Calculated properties

| compound | symmetry | system | theory | remark | result |
|---|---|---|---|---|---|
| orthorhombic In2ScTe4 | Imma | - | BLYP | - | DOS within ~0.4 eV of EF 0.420 states/eV per atom |
| hexagonal BaSe3W3 | P63/m | - | optPBE-vdW | doubtful | DOS within ~0.4 eV of EF 0.381 states/eV per atom |
| MnFe4CoNi2 | P2/m | neutral Co-on-Fe antisite (next to 4 Fe, 4 Mn and 4 Ni), 32-atom cell | r²SCAN | - | DOS within ~0.4 eV of EF 0.843 states/eV per atom; spin polarization ratio near the Fermi energy -53.48 %; total spin moment ms of the cell 66.46 μ_B; maximum local spin moment 3.032 μ_B |
| cubic NiPt7 | Fm-3m | - | BLYP | - | DOS within ~0.4 eV of EF 1.454 states/eV per atom; spin polarization ratio near the Fermi energy -21.79 %; maximum local spin moment 0.871 μ_B |
| Sc3Zn2Ga | P-3m1 | - | r²SCAN | - | DOS within ~0.4 eV of EF 0.634 states/eV per atom |
| rhombohedral AsLa2Te | R-3m | - | OFR2 | - | DOS within ~0.4 eV of EF 0.452 states/eV per atom |
| cubic CuGeRh2 | Fm-3m | neutral nitrogen interstitial (N_i), 32-atom simulation cell | TPSS | - | DOS within ~0.4 eV of EF 0.410 states/eV per atom |
| Sr2Rh4InAs3 | P-4m2 | - | optB86b-vdW | - | DOS within ~0.4 eV of EF 0.614 states/eV per atom |
| orthorhombic Au6La6Ni6SbSn11 | Cmm2 | - | BLYP | - | DOS within ~0.4 eV of EF 0.435 states/eV per atom |
| tetragonal MnPd2Te4 | I41/amd | substitutional arsenic impurity at the tellurium site (AsTe), on 1 of 16 sublattice sites | optB86b-vdW | - | DOS within ~0.4 eV of EF 0.644 states/eV per atom; spin polarization ratio near the Fermi energy -13.25 %; total spin moment ms of the cell 9.499 μ_B; maximum local spin moment 2.962 μ_B |
| tetragonal Ba3Mg2Zn | P4/mmm | substitutional gallium impurity at the zinc site (GaZn), on 1 of 4 sublattice sites | r²SCAN | - | DOS within ~0.4 eV of EF 0.857 states/eV per atom |
| Ru2ZnO6 | P42/mnm | - | HSE06 | doubtful: the run may have ended in a false, metastable or unconverged electronic or spin state | DOS within ~0.4 eV of EF 0.401 states/eV per atom |
| trigonal CN3Nb2V2 | P3m1 | - | r²SCAN | - | DOS within ~0.4 eV of EF 0.390 states/eV per atom |
| tetragonal Ge2PtZr2 | P4/mbm | neutral platinum vacancy (VPt), 30-atom simulation cell | HSE06 | doubtful: the average over energy may be far from the value at the Fermi level itself, and can even change the other way | DOS within ~0.4 eV of EF 0.378 states/eV per atom |
| La2Rh4GaAs3 | C222 | - | HISS | - | DOS within ~0.4 eV of EF 0.385 states/eV per atom |
| tetragonal InIr2Ti | I4/mmm | substitutional hafnium impurity at the titanium site (HfTi), 12.5% Hf doping | MS-PBEl | - | DOS within ~0.4 eV of EF 0.282 states/eV per atom |
| monoclinic Mo2Si3Ta2W | C2/c | - | r2SCAN+D3(BJ)+SOC | - | DOS within ~0.4 eV of EF 0.464 states/eV per atom |
| trigonal S4Se2Ti3 | P3m1 | - | HSE06+D3(BJ) | - | DOS within ~0.4 eV of EF 0.126 states/eV per atom |
| hexagonal Fe3Ge2La | P63/mmc | neutral nitrogen interstitial (N_i), 36-atom simulation cell | r²SCAN | - | DOS within ~0.4 eV of EF 0.620 states/eV per atom; spin polarization ratio near the Fermi energy -27.63 %; maximum local spin moment 2.866 μ_B |
| tetragonal Sn2Ta5V | P-4m2 | substitutional indium impurity at the tin site (In_Sn), on 1 of 8 sublattice sites | MS1 | - | DOS within ~0.4 eV of EF 1.068 states/eV per atom |
| tetragonal IrPt | P4/nmm | substitutional rhodium impurity at the iridium site (RhIr), on 1 of 16 sublattice sites | HSE06 | doubtful: the average over energy may be far from the value at the Fermi level itself, and can even change the other way | DOS within ~0.4 eV of EF 0.798 states/eV per atom |
| Nb2Sn2S7Se | P3m1 | - | r²SCAN | - | DOS within ~0.4 eV of EF 0.326 states/eV per atom |
| Hf5GaSb3 | P63/mcm | Al substituting for Ga, 1 in 4 | r²SCAN | - | DOS within ~0.4 eV of EF 0.382 states/eV per atom |
| monoclinic Pd8SbSe2 | C2/m | - | HISS | - | DOS within ~0.4 eV of EF 0.349 states/eV per atom |